DFT results

H-covered Ge(100)-p(2×1) with all dimers doubly occupied (one H per dimer Ge), N atom (in C4H12NSi; bonded to 2 C and Si) of the adsorbed product of the step Ge-H* + SiH2(NEt2)2 → Ge-SiH2(NEt2)* + HNEt2, adsorbate coverage of 0.78 per nm²
functional: HSE06 ΔSCF on r2SCAN+rVV10 geometries
remark: its lab check passed, but had no case like this; the product may have lower forms
EB(N 1s) (adsorbate-free surface E_vac = 0, calibrated to one experimental line): 402.81 eV

a single Bi adatom at a close-packed step of Rh(100)
functional: PBEsol
energy at the lower step edge relative to the terrace: -0.220 eV

tetragonal rutile SnO2, substitutional Cr impurity at the Sn site (Cr_Sn), charge +1, spin 1/2, about D2h symmetry, nucleus: O with 1 Cr at 1.90 Å and 2 Sn at 2.12 to 2.14 Å, 1.9 Å from the atom with the most spin, mean of 4 alike
functional: HSE06
remark: the ground state is unsure
isotropic hyperfine parameter a for ¹⁷O: 7.47 MHz
¹⁷O dipolar hyperfine coupling T (A∥ = a_iso + 2T): 9.36 MHz
oxygen-17 quadrupole coupling constant (QCC): 3.74 MHz
nuclear quadrupole coupling asymmetry η: 0.62
Voronoi spin population of the atom: -0.057 electrons
PAW-sphere s spin population of the atom: -0.002 electrons

amorphous GaZnO_x (Ga/Zn = 1/5), Zn atom (bonded to 4 O; 3.38 Å from the defect) at an O vacancy holding one H (charge +1; as H on metal; the missing O was bonded to 1 Ga and 3 Zn; nearest metals Ga at 1.7 Å, Zn at 2.0 Å, Zn at 2.3 Å, Zn at 2.4 Å and Zn at 3.4 Å)
functional: r2SCAN
remark: not checked against measurements; a learned potential made the glass; without the cell's charged background, about 0.2 eV higher per unit of positive charge; with the core hole its sign may differ
Zn 1s binding energy shift in the initial-state approximation, relative to the Zn mean in the pristine film: -0.04 eV
Zn 1s binding energy shift in the initial-state approximation, relative to the same atom without the defect: 0.36 eV

amorphous In-Ga-Zn oxide (In:Ga:Zn = 2:3:1), O atom (bonded to 2 In and 1 Ga; 2.69 Å from the defect) at interstitial H (charge -1; as H on metal; nearest metals Ga at 1.6 Å, In at 2.0 Å, Zn at 3.0 Å, Ga at 3.1 Å and In at 3.5 Å)
functional: LAK on r2SCAN geometries
remark: such values missed their lab check; a learned potential made the glass; usually not the lowest form at this charge; includes a lasting rearrangement of the glass
¹⁷O quadrupolar coupling constant C_Q: 5.12 MHz

hydroxylated wurtzite ZnO(0001), with 5.6 bridging OH per nm², C atom (in CH3Ga; bonded to 3 H and Ga) of the adsorbed product of the step O-H* + O-GaMe2* → (O)2GaMe* + CH4 (earlier: GaMe3 binds at O-H and loses Me as CH4), coverage 0.92 per nm²
functional: r2SCAN on r2SCAN+rVV10 geometries
remark: the slab has an unscreened polarization field; the product may have lower forms
ground-state QTAIM charge of C: -0.42 e
q_Bader(C) with the core hole (hole charge included): -1.20 e
Bader electrons gained by the adsorbate upon core-hole creation (overestimates the charge transfer): 0.26

B impurity in a Σ13 [-111](431) symmetric tilt boundary of BCC W, interstitial impurity, 3.91 impurity atoms per nm²
functional: r2SCAN + Landauer transport
remark: this method missed its lab check on pure metals' clean boundaries; the solute changed the boundary's structure; the functionals differ widely on the added resistance; may not be converged
change in specific resistance relative to the clean grain boundary: -0.060 fΩ m²
Sharvin-corrected specific resistance: 1.42 fΩ m²
mean reflection coefficient for electrons: 53.8 %
Landauer conductance per unit area: 0.3798 ×10¹⁵ S/m²

the aqueous cleavage of the Ge-Se bond of GeH2(OH)-SeGeH3 (a cluster model of GeSe) by HF, 3 further explicit waters, etchant at 1 mol/L, associative path
functional: ωB97M-V/C-PCM//B3LYP-D4
remark: this method missed its lab check
reactant-complex free energy at 25 °C, referenced to the free reactants: 27.4 kJ/mol
free energy of TS1 with respect to the isolated reactants at 25 °C (Ge–F formation with 2 H transfers): 63.3 kJ/mol
Gibbs free energy of the intermediate (adduct) relative to the separated reactants at 25 °C: 59.2 kJ/mol
Gibbs free energy of TS2 (Ge–Se bond cleavage) relative to the separated reactants at 25 °C: 76.4 kJ/mol
Gibbs free energy change from the separated reactants to the product complex at 25 °C: 45.2 kJ/mol

β-Si3N4(0001) (NH2: 6.0 nm⁻², NH: 6.0 nm⁻²), band of the N-H stretch of weakly hydrogen-bonded NH bonded to two Si (one mode per cell) at the reacting site after the step N-H* + N-HfCl3* → (N)2HfCl2* + HCl (earlier: HfCl4 binds at N-H and loses Cl as HCl), 1.5 nm² surface cell
functional: PBEsol
remark: such values missed their lab check in r2SCAN+rVV10; another conformer than in r2SCAN+rVV10; the product may have lower forms
harmonic wavenumber: 3281 cm^-1

Y-substituted wurtzite Al0.67Sc0.33N (16.7% cation-site substitution), (0001)-oriented film at 0% biaxial strain, single Al24Sc16Y8N48 special quasirandom structure
functional: r2SCAN+rVV10
mean qB(Y): 1.97 e

BAs (F-43m) with 3.12% of the B atoms replaced by Be (1.1×10²¹ cm⁻³), periodically doped with neutral impurities, r2SCAN cell parameters from before doping, excluding SOC
functional: LAK on r2SCAN geometries
remark: the same calculation in HSE06 missed its lab check
m*_opt (holes): 0.363 m0
bare plasma energy: 2.08 eV

monoclinic ZrO2 [P21/c], substitutional Pb impurity at the Zr site (Pb_Zr), charge -1, spin 1/2, about C1 symmetry, nucleus: O with 3 Zr at 2.10 to 2.22 Å and 1 Pb at 2.43 Å, 2.43 Å from the atom with the most spin
functional: DD-PBE0 on HSE06 geometries
remark: this charge is never the stable one
isotropic hyperfine parameter a for ¹⁷O: -36.8 MHz
¹⁷O dipolar hyperfine coupling T (A∥ = a_iso + 2T): -7.73 MHz
oxygen-17 quadrupole coupling constant (QCC): -1.38 MHz
Voronoi spin population of the atom: 0.055 electrons

(001)-oriented polar orthorhombic Hf0.5Zr0.5O2 (space group Pca2_1) between short-circuited oxygen-terminated IrO2(100) electrodes, 8 cation planes thick, ordered alloy, rutile IrO2 strained to fit the film, abrupt single-domain model, polarization counted from cubic fluorite, with 1/2 O added for each outermost cation at its top interface, polarized toward the top interface, reached by spontaneous reversal from the opposite polarity
functional: r2SCAN+rVV10
remark: not checked against measurements
out-of-plane zero-field polarization of the structure at the film center, relative to cubic fluorite: 43.1 μC cm⁻²
displacement field D in the middle of the film: 40.5 μC cm⁻²
out-of-plane strain εzz in the middle of the film (vs. bulk at the same in-plane lattice constants): 0.2 %
avg. out-of-plane polar cation–anion offset (bulk): 0.29 Å

Ru(10-10) at a terrace loading of 1.1 Br/nm², etch step *RuBr + *Br → RuBr2(g) (the Ru is an adatom, and takes Br from the terrace), 0.92 nm² supercell
functional: r2SCAN+rVV10
remark: not checked against measurements; a structure isn't fully relaxed; its electronic state is in doubt; r2SCAN+rVV10's magnetism here may be an artefact; the open-shell product is less sure
energy change on desorption of the gaseous product: 6.47 eV

intergranular diffusion of C along the Σ13 (431)[-111] symmetric tilt grain boundary of bcc Mo
functional: PBEsol
remark: the same calculation in r2SCAN missed its lab check
total activation energy for diffusion along [-111]: 0.71 eV
total activation energy for diffusion along [2-57]: 1.85 eV
activation energy difference relative to bulk diffusion, along the easiest direction: -0.63 eV
Qgb,min − Q_bulk + E_seg: -2.40 eV

O vacancy holding one H in amorphous In-Sn oxide (In:Sn = 5:1), mean value over the sites
functional: HSE06 (relaxed in HSE06)
remark: a learned potential made the glass; not checked against measurements; in r2SCAN it would probably ionise first at some sites
ΔE‡ of the lowest-barrier hop from H on metal to hydroxyl, defect charge +1: 1.17 eV

interstitial H near the interface of amorphous Al2O3 on ZnO(11-20), 5.5 Å into ZnO off interface 1, relaxed to 1 O bond(s) at charge +1 and to 3 Zn bond(s) at charge -1
functional: HISS
remark: one site in one model; one charge is only metastable; the same calculation in HSE06 missed its lab check
Et − Ev (+1/0), ZnO: 4.97 eV
Et − Ev (+1/-1), ZnO: 3.80 eV

bulk InSb (F-43m) in which 6.25% of the indium sites are occupied by beryllium (impurity density 9.0×10²⁰ cm⁻³), periodically repeated neutral impurity, at the pure host's r2SCAN+rVV10 lattice constants, SOC not included
functional: LAK on r2SCAN geometries
remark: not checked against measurements
hole Fermi energy (Ev − EF) with the acceptors replaced by host atoms and their holes compensated by jellium: 0.303 eV

V_O near the interface of m-HfO2 (001) over amorphous SiO2, 6.0 Å into the amorphous SiO2 from interface 1, total charge 0, reaction: Si-Si + HCl → Si-Cl + H-Si
functional: r2SCAN+rVV10
remark: one path at one site in one model; the reactants have a lower arrangement; not checked against measurements
formation energy of the initial state from the neutral site and gas-phase HCl: -0.05 eV

amorphous InGaZnO4 with 6.9 OH/nm², band of the O-H stretch of weakly hydrogen-bonded OH bonded to Ga (one mode per cell) at the reacting site before the step O-H* + O-AlMe2* → (O)2AlMe* + CH4 (earlier: AlMe3 monomer binds at O-H and loses Me as CH4), 1.2 nm² surface cell
functional: rev-vdW-DF2
remark: one small patch, and a learned potential made the glass
mean bond distance of the stretching bonds: 0.975 Å

adsorbate-free In2O3(111) in the bixbyite structure, surface In atom (bonded to 5 O, and to N of the adsorbate; 1.0 Å below the adsorbate-free surface's top heavy atom; one of 2 alike) beside intact adsorbed HfCp(NMe2)3, adsorbate coverage of 0.56 per nm²
functional: PBEsol ΔSCF on r2SCAN+rVV10 geometries
remark: its lab check passed, but had no case like this; its calibration, in a metal, may not carry over; at best metastable, as a reacted form is lower
EB(In 3d5/2) (adsorbate-free surface E_vac = 0, calibrated to one experimental line): 449.38 eV

amorphous GaZnO_x (Ga/Zn = 1/2), O atom (bonded to 1 Ga and 2 Zn; 2.86 Å from the defect) at an O vacancy (charge +2; the missing O was bonded to 1 Ga and 3 Zn; nearest metals Zn at 2.1 Å, Zn at 2.3 Å, Zn at 2.5 Å, Ga at 3.1 Å and Zn at 3.3 Å)
functional: r2SCAN
remark: not checked against measurements; a learned potential made the glass; includes a lasting rearrangement of the glass; without the cell's charged background, about 0.2 eV higher per unit of positive charge; with the core hole its sign may differ
O 1s binding energy shift in the initial-state approximation, relative to the O mean in the pristine film: 0.01 eV
O 1s binding energy shift in the initial-state approximation, relative to the same atom without the defect: 0.27 eV

baddeleyite-type HfO2, Si–Zr complex (Si_Hf–Zr_Hf), charge +1, spin 1/2, about C1 symmetry, nucleus: Zr with 7 O at 2.01 to 2.52 Å, part of the defect, 4.1 Å from the atom with the most spin
functional: DD-PBE0 on HSE06 geometries
remark: the isotropic part is numerically unsure by about 3 MHz; the isotropic part lacks core polarization
⁹¹Zr isotropic hyperfine coupling constant: 0.12 MHz

elementary step Al(CH3)2Cl* → Al(CH3)2* + Cl* on IrAl(110) (Al/Ir termination) precovered with 7.8 Cl nm⁻², supercell area of 1.02 nm²
functional: RPBE//rev-vdW-DF2
remark: the layer rearranges into a higher form than its reference, and a lower one may exist; no saddle was found on the path; the clean surface's value is doubtful
adsorbate-induced change in the proposed pathway's maximum energy with respect to the clean surface (gas reference): 4.38 eV

amorphous In-Ga oxide (In:Ga = 1:1), Ga atom (with a share of the trapped electrons; neighbours O at 1.89, 1.90 and 1.94 Å; nearest metal In at 2.66 Å; 1.97 Å from the defect) at an O vacancy holding one H (charge -1; as H on metal; the missing O was bonded to 1 In and 2 Ga; nearest metals Ga at 2.0 Å, Ga at 2.2 Å, In at 2.3 Å, In at 2.8 Å and In at 3.5 Å)
functional: r2SCAN
remark: such values missed their lab check; a learned potential made the glass; metals trap two of the electrons, and in HSE06 such forms are almost never as stable as charge +1; includes a lasting rearrangement of the glass
gallium-71 quadrupolar coupling C_Q: -24.3 MHz
asymmetry parameter of the nuclear quadrupole interaction: 0.34

monoclinic (P21/c) HfO2 with La on 3.12% of cation sites and H on 1.56% of anion sites, zero pressure, one Hf31LaO63H SQS
functional: LDA
mean static dielectric constant at fixed strain: 17.8
minimum principal static dielectric constant (clamped, constant strain): 14.6
intermediate principal clamped static permittivity ε^S: 18.4
maximum principal static dielectric constant, strain-clamped: 20.2

interstitial-type O defect near the boundary of non-crystalline Al2O3 on non-crystalline In3GaZn2O8, at a depth of 5.6 Å in amorphous Al2O3 from interface 1, bonded to 1 Al + 1 O for q = 0 and to 3 Al for q = -2
functional: HSE06
remark: one site in one model; the defect moves or rebonds away from this site; its depth differs with its charge
total spin magnetization in charge state -1: 1 μ_B
nearest-neighbour distance of the O atom (O–Al), q = -1: 1.768 Å
IAO charge on the oxygen atom (q = -1): -0.89 e
max. Hirshfeld spin per atom (O, q = -1): 0.68 μ_B

wurtzite GaN, Al–vacancy complex (Al_Ga–Va_Ga), net spin moment: 3 μB for charge 0, 2 μB for charge -1
functional: HSE06
remark: the spin is unsure; such energies were too low in their lab check
vertical emission energy for radiative electron capture at charge state 0: 1.36 eV
vertical electron photoionization energy of the defect in charge state -1: 2.31 eV
vertical photoluminescence energy for hole capture at charge -1: 0.91 eV
vertical absorption energy for exciting a valence band electron to the defect at charge 0: 1.85 eV

splitting of surface-bound NbF5 into adsorbed NbF4 and one fluorine adatom on the silicon-terminated (10-12) face of NbSi2 precovered with 9.8 hydrogen atoms per square nanometer, supercell area of 1.53 nm²
functional: harmonic transition-state theory on rev-vdW-DF2
remark: this method missed its lab check on clean surfaces' barriers; the layer rearranges into a higher form than its reference, and a lower one may exist; may be too fast, as any rise to the separated fragments isn't counted
log10 of the probability of reaction per impinging gas molecule at 300 °C, provided the layer does not block it: -4.1

outward diffusion of F at the Si/Ti-terminated TiSi(210) surface, axes b < c < a, the most weakly bound atom of an adsorbed layer of 5.1 F atoms/nm² (5 per cell), with the others left on the surface, from its most stable site up to 2.15 Å deep to that on the surface
functional: r2SCAN+rVV10 on rescaled rev-vdW-DF2 geometries
remark: not checked against measurements
overall activation barrier Ea (not ZPE-corrected): 0.43 eV

amorphous Ga-Zn oxide (Ga:Zn = 1:1), Ga atom (bonded to 4 O at 1.82 to 1.90 Å), defect-free, quenched sample 5
functional: r2SCAN
remark: such values missed their lab check; a learned potential made the glass
gallium-71 quadrupolar coupling C_Q: 10.9 MHz
asymmetry parameter of the nuclear quadrupole interaction: 0.68

amorphous 3:2:1 indium-gallium-zinc oxide, O atom (bonded to 1 In, 1 Ga and 1 Zn at 1.88 to 2.11 Å), pristine, quenched model 3
functional: HSE06 on r2SCAN geometries
remark: such values missed their lab check; a learned potential made the glass
¹⁷O quadrupolar coupling constant C_Q: 2.75 MHz